Crystal  Symmetry  Method  Result
MnFe5(PO4)6  P1  r²SCAN+U  saturation magnetic polarisation J_s 0.027 T
Ni6Pt  C2/m, #12  r2SCAN  saturation magnetic polarisation J_s 0.72 T; spin polarization P at the Fermi energy -75 %
Y6PdTe2  P-62m, #189  r²SCAN+rVV10  saturation magnetic polarisation J_s 0.039 T; spin polarization P at the Fermi energy 4 %
C10H12CuN6S2  P2_1/c, #14  r²SCAN+rVV10  saturation magnetic polarisation J_s 0.035 T
Ti2ZnGa  Fm-3m, #225  r2SCAN  saturation magnetic polarisation J_s 0.16 T; spin polarization P at the Fermi energy 41 %
In2PuO6  P42/mnm  r²SCAN+U  saturation magnetic polarisation J_s 0.19 T
MgZr4  I4/m, #87  r2SCAN  saturation magnetic polarisation J_s 0.036 T; spin polarization P at the Fermi energy 24 %
RbTlWBr6  P-31c  r²SCAN+U+rVV10  saturation magnetic polarisation J_s 0.070 T